Simulation summary

According to DFT (r2SCAN), U2Rh2Sn [P4/mbm, No. 127] (+1.5% isotropic strain within the (001) plane) has a net magnetic moment of 0.79 μB/atom.
According to PET-OMat-S (machine-learned potential), Ti3MoAlCo [Amm2, No. 38] has a formation energy of -0.30 eV/atom.
At the hybrid DFT (HSE06) level, CuHg2InS4 [Cm, No. 8] ((100) biaxial strain, ε_∥ = -3.6%, ε_⊥ = 0) shows a computed band gap of 0.78 eV.
At the DFT (r2SCAN) level, CsKInBi [R3m, No. 160] (at 1.5 gigapascals) shows a volume of 40.0 Å³/atom.